DFT results

Calculations on Zn migration by the vacancy mechanism in Ti3SiC2 (P63/mmc) (on Si's site, paired with a vacancy of Si) with optB86b-vdW on r²SCAN geometries (remark: the same calculation in r2SCAN missed its lab check) yield a diffusion activation energy at constant vacancy concentration of 0.83 eV. Calculations on Re diffusion via vacancies in orthorhombic rhodium silicide (Pnma, orthorhombic) (Rh-site species + V_Rh pair, cell setting with b < a < c) with PBEsol on r²SCAN geometries (remark: the same calculation in r2SCAN missed its lab check) yield a diffusion activation energy at constant vacancy concentration of 2.77 eV. With RPBE on r²SCAN geometries, we obtain for Pd diffusion via vacancies in hexagonal molybdenum phosphide (P-6m2, hexagonal) (occupying the Mo lattice site, associated with a missing Mo atom) (remark: the same calculation in r2SCAN missed its lab check; a structure wasn't relaxed in its final electronic state; an upper bound) a diffusion activation energy at constant vacancy concentration of 3.53 eV. With RPBE on r²SCAN geometries, we obtain for Na migration by the vacancy mechanism in Ta2C (P-3m1) (on Ta's site, paired with a vacancy of Ta) (remark: the same calculation in r2SCAN missed its lab check) a diffusion activation energy at constant vacancy concentration of 2.61 eV. Calculations on Ir diffusion via vacancies in cubic zirconium nitride (Fm-3m, cubic) (occupying the N lattice site, associated with a missing N atom) with optB86b-vdW on r²SCAN geometries (remark: the same calculation in r2SCAN missed its lab check) yield a diffusion activation energy at constant vacancy concentration of 3.41 eV. With optB86b-vdW on r²SCAN geometries, we obtain for Cd migration by the vacancy mechanism in TiAlN2 (I41/amd) (an ordered alloy, on N's site, paired with a vacancy of N) (remark: the same calculation in r2SCAN missed its lab check) a diffusion activation energy at constant vacancy concentration of 2.27 eV. Calculations on Li diffusion via vacancies in cubic rhodium aluminide (Pm-3m, cubic) (occupying the Rh lattice site, associated with a missing Rh atom) with optB86b-vdW on r²SCAN geometries (remark: the same calculation in r2SCAN missed its lab check; an upper bound) yield a diffusion activation energy at constant vacancy concentration of 3.27 eV. Calculations on In migration by the vacancy mechanism in NbC (Fm-3m) (on C's site, paired with a vacancy of C) with optB86b-vdW on r²SCAN geometries (remark: the same calculation in r2SCAN missed its lab check) yield a diffusion activation energy at constant vacancy concentration of 2.86 eV.